PET-OMat-S (machine-learned potential) predicts that Ru2RhNi in P3m1 has a bulk modulus K of 250 GPa.